{"compound": "H₂Cd₂O₂BrCl", "space_group": "P3m1", "system": "1:1 superlattice", "method": "SevenNet-l3i5 (machine-learned potential)", "E_form [eV/atom]": -1.1}
{"compound": "SnS₂ (tin sulfide)", "system": "two-dimensional structure", "method": "r²SCAN", "remark": "doubtful: it includes the strain energy of another functional's geometry", "E_form [eV/atom]": -0.5}
{"compound": "AlInGa₂Sb₄ (aluminum indium gallium antimonide)", "space_group": "P3m1", "system": "2:2 superlattice", "method": "PBE", "E_form [eV/atom]": -0.1}
{"compound": "Cu6GaSn", "space_group": "P-6m2", "system": "1 + 1 superlattice", "method": "WC", "E_form [eV/atom]": 0.0}
{"compound": "ZrTe₂ (zirconium telluride)", "system": "two-dimensional structure", "method": "PET-MAD-S 1.6 (machine-learned potential)", "remark": "doubtful: it includes the strain energy of another functional's geometry", "E_form [eV/atom]": -1.0}
{"compound": "Pt₂NiPdSi₂ (platinum nickel palladium silicide)", "space_group": "P-4m2", "system": "1:1 superlattice", "method": "MACE-MPA-0 (machine-learned potential)", "E_form [eV/atom]": -0.6}
{"compound": "Hf₄CN", "space_group": "P-42₁m", "system": "2:2 superlattice", "method": "MACE-MPA-0 (machine-learned potential)", "E_form [eV/atom]": -1.0}
{"compound": "CrPCl", "system": "sheet", "method": "vdW-DF-C09", "remark": "doubtful: it includes the strain energy of another functional's geometry", "E_form [eV/atom]": -0.3}